- TlTaSe3 (Pnma): r²SCAN+rVV10 volume 25.7 Å³ per atom
- Li3Sc2CuGa2 (I-42d): r²SCAN formation energy -0.35 eV per atom
- FeCaO3 (R-3c): r²SCAN formation energy -2.27 eV per atom
- rocksalt HgSe (Fm-3m): r²SCAN net magnetic moment 0.00 μB per atom
- CsAgC2 (P4/mmm): G0W0 from r²SCAN least direct gap by G0W0 from r2SCAN 4.43 eV, excess of the least direct gap over the band gap by G0W0 from r2SCAN 0.00 eV
- BiSnPd (F-43m): r²SCAN formation energy -0.21 eV per atom
- ScLiGe2O6 (R3): r²SCAN volume 9.6 Å³ per atom
- TlNaK2F6 (Fm-3m): r²SCAN shear modulus 21 GPa, Young's modulus 54 GPa
- Cs2Sn4Se9 (C2): HSE theoretical least direct gap 2.08 eV
- Hg2Li3CsS4 (I-4m2): r²SCAN+rVV10 net magnetic moment 0.00 μB per atom
- TlBOF2 (Pnma): r²SCAN formation energy -2.49 eV per atom
- TaAgKr2Cl6 (Fm-3m): HSE theoretical least direct gap 3.97 eV
- Cu2EuNaF8 (I422): r²SCAN net magnetic moment 0.67 μB per atom
- VZrF6 (P63/mmc): r²SCAN+U largest atomic moment 2.27 μB, magnetisation 0.00 T, lead of parallel spins over the best other order -3 meV per magnetic atom
- Ta6ZrB4C5 (P-6m2): r²SCAN density 12.51 g/cm³, energy above competing phases 18 meV/atom, cohesive energy 8.02 eV/atom, states at Fermi level 0.20 per eV per atom
- double perovskite AgTlCs2Br6: r²SCAN net magnetic moment 0.00 μB per atom